Simulation summary

Task: estimate the r2SCAN result for a Ga atom (bonded to 4 O; 3.97 Å from the defect) at an O vacancy (charge +2; the missing O was bonded to 3 Ga; nearest metals Ga at 1.4 Å, Ga at 2.2 Å, Ga at 2.4 Å, Ga at 3.4 Å and Ga at 3.5 Å) in a-In-Ga-O (cation ratio In:Ga = 1:5) (remark: not checked against measurements; a learned potential made the glass; the structure isn't a minimum in HSE06; includes a lasting rearrangement of the glass; without the cell's charged background, about 0.2 eV higher per unit of positive charge; with the core hole its sign may differ).
Answer: initial-state Ga 1s core-level shift (CLS) from the mean Ga binding energy in the defect-free film 0.10 eV and change in the atom's initial-state Ga 1s binding energy on introducing the defect -0.08 eV

Q: What does r2SCAN give for a Ga atom (bonded to 4 O; to 5 O without the defect; 3.73 Å from the defect) at an O vacancy with one H 3.9 Å away (charge +1; as H on metal; the missing O was bonded to 3 Ga; the metals nearest to the vacant site are Ga at 1.8 Å, Ga at 2.1 Å, Ga at 2.4 Å, Ga at 2.9 Å and Ga at 3.2 Å) in a-Ga-Zn-O (cation ratio Ga:Zn = 5:1) (remark: not checked against measurements; a learned potential made the glass; without the cell's charged background, about 0.2 eV higher per unit of positive charge; with the core hole its sign may differ)?
A: The initial-state Ga 1s core-level shift (CLS) from the mean Ga binding energy in the defect-free film is 0.29 eV and the change in the atom's initial-state Ga 1s binding energy on introducing the defect is 0.43 eV.

Q: What does r2SCAN give for a Ga atom (bonded to 4 O; 3.52 Å from the defect) at an O vacancy (charge 0; the missing O was bonded to 2 In and 1 Ga; nearest metals In at 1.6 Å, Ga at 1.8 Å, In at 2.7 Å, Ga at 3.0 Å and Ga at 3.3 Å) in a-In-Ga-O (cation ratio In:Ga = 1:2) (remark: not checked against measurements; a learned potential made the glass; with the core hole its sign may differ)?
A: The initial-state Ga 1s core-level shift (CLS) from the mean Ga binding energy in the defect-free film is 0.18 eV and the change in the atom's initial-state Ga 1s binding energy on introducing the defect is -0.07 eV.

Task: estimate the r2SCAN result for a Ga atom (with a share of the trapped electrons; neighbours O at 1.81, 1.86 and 1.88 Å; nearest metal Zn at 2.60 Å; 1.24 Å from the defect) at an O vacancy (charge 0; the missing O was bonded to 2 Ga and 1 Zn; nearest metals Ga at 1.2 Å, Ga at 1.6 Å, Zn at 2.1 Å, Zn at 2.8 Å and Ga at 3.2 Å) in a-Ga-Zn-O (cation ratio Ga:Zn = 1:1) (remark: not checked against measurements; a learned potential made the glass; with the core hole its sign may differ).
Answer: initial-state Ga 1s core-level shift (CLS) from the mean Ga binding energy in the defect-free film 0.08 eV and change in the atom's initial-state Ga 1s binding energy on introducing the defect 0.25 eV